DFT results

Task: estimate the HSE06 on r²SCAN+rVV10 geometries result for a free-standing (111) slab of cubic (Fm-3m) ZrO₂ with 2 cation layers (bare surfaces, constrained to its original symmetry) (remark: not checked against measurements).
Answer: relative energy of the parent bulk polymorph, referenced to bulk monoclinic P21/c 169.9 meV per cation